Simulation summary

- a single Ni adatom on Mo(110) under 3% of biaxial compression: transition-state theory on r2SCAN+rVV10 (remark: not checked against measurements) rate per path of hopping in the easiest direction (25 °C) 97000 s⁻¹, rate per path of hopping in the easiest direction (100 °C) 2.8e+06 s⁻¹, rate per path of hopping in the easiest direction (250 °C) 1.3e+08 s⁻¹, rate per path of hopping in the easiest direction (400 °C) 1.1e+09 s⁻¹
- (Sr, Ta):HfO2, antipolar orthorhombic Pbca, Sr/(all cations) = 3.12%, Ta/(all cations) = 6.25%, fully relaxed Hf29Ta2SrO64 supercell, one special quasi-random structure: r2SCAN+rVV10 volume per cation site 33.04 Å³
- parallel bilayer of Sb2Te3 sliding from AbCaB CaBcA to AbCaB AbCaB stacking, stacking sequence read from the bottom up, capital letters denote anions: optB86b-vdW (remark: not checked against measurements; sensitive to the choice of valence shells) interlayer binding energy (in AbCaB CaBcA stacking) 25.77 meV/Å², sliding barrier (out of AbCaB CaBcA stacking) 62.27 meV per unit cell, sliding barrier per area (out of AbCaB CaBcA stacking) 3.949 meV/Å², sliding barrier (out of AbCaB AbCaB stacking) 14.50 meV per unit cell, peak interlayer shear stress (out of AbCaB CaBcA stacking) 727 MPa
- Al(N(CH3)2)3 adsorbed on Al/Ni-terminated NiAl(110) precovered with 3.0 (EtCp) per nm², surface cell area 1.64 nm²: optB88-vdW//rev-vdW-DF2 (remark: the same calculation in rev-vdW-DF2 missed its lab check on clean surfaces; it may split as it lands; it binds differently on the clean surface) change in adsorption energy from the clean surface (positive if weaker) 1.44 eV
- Si0.5Ge0.5(100) bearing OH at the Si end and H at the Ge end of each dimer, zigzagging along the dimer row, gain peak (mostly the antisymmetric deformation of CH3 bonded to N; the lower in wavenumber of 2 such) in the infrared difference spectrum (after less before, reacting groups only, field normal to the surface, 20 cm-1 line width) of the step O-H* + Hf(NMe2)4 → O-Hf(NMe2)3* + HNMe2, cell area 1.2 nm²: r2SCAN+rVV10 (remark: one random arrangement of the alloy; the product may have lower forms) harmonic wavenumber 1448 cm-1
- an extra Ru atom in amorphous SrTiO3, charge +1, Fermi level at mid-gap, mean over cells' lowest sites: PBEsol on r2SCAN geometries (remark: not checked against measurements; a learned potential made the glass) solution energy (against bulk Ru) 2.08 eV, solution energy (against a free Ru atom) -5.68 eV
- solution reaction HF + SiF3(OAl(OH)2(H2O)) → SiF4 + Al(OH)3(H2O) (solvent: water), undissociated solutes at 1 mol L⁻¹ in pure water, no explicit solvent molecules: LC-ωPBE-D3(BJ)/SMD//B3LYP-D4 (remark: checked against only a few measurements; the continuum hydrates HF too weakly) Gibbs energy of reaction at 25 °C 19.8 kJ/mol
- sinoite (disilicon dinitride oxide), diffusion of interstitial Pt, path: the lowest for long-range travel along one line, charge 0: hybrid DFT (HSE06) (remark: a rival form or path lies close; not checked against measurements) migration volume (positive if pressure raises the barrier) 1.8 Å³, slope of the migration barrier with tensile biaxial strain in the (001) plane -34 meV/%, slope of the migration barrier with tensile strain under uniaxial stress along [100] 14 meV/%
- clean W(110), C atom (in C5H13O2Si; bonded to 3 H and C) of reacted Si(nPr)(OMe)3 (split into C5H13O2Si (on W) and CH3O (on W)), coverage = 0.67/nm2: r2SCAN on r2SCAN+rVV10 geometries (remark: other products may be lower; the hole is probably overscreened in this small cell; a charge-transfer final state, so the main line may lie higher) Bader charge of C (with the core hole, counting its charge) -1.11 e, adsorbate's gain of Bader electrons with the core hole (which overstates the charge transfer) 0.47
- NiCl2* + Zn* → NiCl* + ZnCl* on Ni(111): RPBE//rev-vdW-DF2 (remark: close to its periodic image, so may depend on the cell's size) activation barrier from the separately adsorbed reactants 0.41 eV
- formation of Cl* and H* from HCl* on Si-terminated tetragonal WSi2(112) precovered with 7.2 × 10¹⁴ N atoms/cm², surface cell area 1.24 nm²: rev-vdW-DF2 (remark: this method missed its lab check on clean surfaces' barriers; the surface itself rearranges; an adsorbed state may be short-lived; the saddle has no imaginary mode on a rigid slab) activation barrier from the adsorbed reactant 0.11 eV
- aqueous complex formation ([Pt(C2H8N2)(H2O)2]^2+ + C2H8N2 = [Pt(C2H8N2)2]^2+ + 2 H2O), ligand, in any protonation state: ethylenediamine: ωB97M-V/SMD//B3LYP-D4 with 12 explicit outer waters (remark: this method missed its lab check; the method's mean absolute error on like measurements is 2.5 log units; a structure keeps a stray imaginary mode) log10 of the binding constant at 25 °C 23.6, standard Gibbs energy of reaction at 25 °C -134.9 kJ/mol
- amorphous In-Ga-Zn-O (In:Ga:Zn = 3:2:1), O atom (bonded to 1 In and 2 Ga; 3.20 Å from the defect) at an O vacancy (charge +2; the missing O was bonded to 1 In and 2 Ga; nearest metals In at 1.9 Å, Ga at 2.2 Å, Ga at 2.7 Å, Ga at 3.4 Å and Ga at 3.5 Å): LAK on r2SCAN geometries (remark: such values missed their lab check; a learned potential made the glass; includes a lasting rearrangement of the glass) quadrupole coupling C_Q of ¹⁷O 4.83 MHz
- diamond cubic elemental silicon (Fd-3m), Mn-Ga pair (Mn(i)–Ga(Si)), charge +1, spin 5/2, about C3v symmetry, nucleus: Mn with 1 Ga at 2.47 Å and 9 Si at 2.52 to 2.82 Å, part of the defect and with the most spin: hybrid DFT (HSE06) (remark: not checked against measurements) quadrupole coupling eQVzz/h of ⁵⁵Mn -11.7 MHz, field-gradient asymmetry η 0.00
- wurtzite gallium mononitride (P63mc), Li-Al pair (LiGa–AlGa), μ_tot(q = 0) = 2 μB, μ_tot(q = -1) = 1 μB: DD-r2SCAN (remark: from an extrapolated curve; such barriers missed their lab check, and real ones can be far lower) classical capture barrier from the configuration-coordinate curves (electron capture at charge 0) 1.54 eV, Marcus capture barrier (electron capture at charge 0) 1.75 eV, classical capture barrier from the configuration-coordinate curves (hole capture at charge -1) 0.05 eV, Marcus capture barrier (hole capture at charge -1) 0.02 eV
- 3C-SiC (F-43m) with Zn on 6.25% of the C sites (3.0×10²¹ cm⁻³), periodic array of neutral dopants, at the undoped r2SCAN lattice, site symmetry -43m: DFT (r2SCAN) (remark: not checked against measurements) mean nearest-neighbor distance of Zn 2.154 Å, displacement of Zn from the lattice site 0.00 Å, magnetic moment per dopant 2 μB, mean nearest-neighbor distance of the replaced atom in the undoped host 1.887 Å
- a Ga vacancy near the interface of pseudomorphic Al0.5Ga0.5N on GaN(0001), 1.6 Å into the GaN from interface 2, the N face, (000-1), of GaN against Al0.5Ga0.5N, at a site bonded to 4 N: HISS (remark: one site in one model; a metastable level in HSE06; the defect moves or rebonds away from this site; a broken-symmetry spin state; the same calculation in HSE06 missed its lab check) transition level above valence band of GaN (+2/+1) 0.49 eV
- reaction H2* → 2 H* on Al-terminated γ-TiAl(110) precovered with 10.2 CH3 per nm², surface cell area 1.37 nm²: RPBE//rev-vdW-DF2 (remark: the layer has a lower arrangement that the search missed; the surface itself rearranges; counts from the reactant's rearranged layer; may include a further rebuilding of the surface) energy of the transition state relative to the gas-phase reactant 1.50 eV, energy of the transition state less that on the clean surface, both relative to the gas 0.46 eV
- CH3C* + O* → CH2C* + OH* on Rh(100): r2SCAN+rVV10//rev-vdW-DF2 (remark: not checked against measurements) reaction energy (each species adsorbed separately) 0.09 eV
- reaction NiCp(NO)* → Ni(NO)* + (Cp)* on Ni/Si-terminated NiSi(111) precovered with 4.3 I per nm², surface cell area 1.16 nm²: rev-vdW-DF2 (remark: the saddle has no imaginary mode on a rigid slab; the layer rearranges into a higher form than its reference, and a lower one may exist; DFT didn't follow the whole path; the saddle is mainly another motion than the bond's breaking; further bonds break past the saddle) Ni-C distance in the transition state (breaking bond) 2.11 Å, net Bader charge on the adsorbate in the transition state -2.04 e, zero-point correction to the forward barrier -0.03 eV
- hydroxylated wurtzite ZnO(0001), with 5.6 bridging OH per nm², ordered monolayer of the aminosilane C16H37NSi (O-H* + R-SiMe2(NMe2) → O-SiMe2R* + HNMe2, R = dodecyl): BEEF-vdW on rev-vdW-DF2 geometries (remark: not checked against measurements; the polar slab has an unscreened field; a small difference, which magnifies errors) reaction energy per added molecule (on going from 2.22 to 2.77 per nm², negative if favourable) -1.6 eV
- zincblende Al0.75Sc0.25N with 4.17% of the anion sites occupied by As, fully relaxed Al36Sc12N46As2 supercell, one special quasi-random structure: DFT (PBEsol) (remark: not checked against measurements) energy relative to the wurtzite phase 100.3 meV per formula unit
- amorphous SiO2 sandwiched between TiN(001) electrodes with 1.7 additional O atoms/nm², O atom (bonded to 2 Si at 1.61 to 1.66 Å with an angle of 134°; 2.6 Å from the defect's centre; 3.7 Å into the amorphous SiO2 from the electrode's outer plane) at an O vacancy (3.9 Å into the amorphous SiO2 from the electrode's outer plane) in a stack: LAK ΔSCF on r2SCAN geometries (remark: atoms' shifts narrowly missed their lab check; one small model of the interface; the shift's zero is unsure by a few tenths of an eV) core-level O 1s binding-energy shift (relative to the mean line 3 to 5.5 Å from the metal in the amorphous SiO2 without the defect) -0.13 eV
- amorphous InGaZnO4 surface carrying 6.9 × 10¹⁴ OH/cm², band of the O-H stretch of hydrogen-bonded OH bonded to Ga and In (the higher in wavenumber of 2 such; one mode per cell) at the reacting site before the step O-SiH2(NEt2)* + H2O → O-SiH2(OH)* + HNEt2 (earlier: SiH2(NEt2)2 binds at O-H and loses NEt2 as HNEt2), cell area 1.2 nm²: r2SCAN+rVV10 (remark: such values missed their lab check in r2SCAN+rVV10; one small patch, and a learned potential made the glass) harmonic wavenumber 3412 cm-1, harmonic wavenumber with D in place of H 2489 cm-1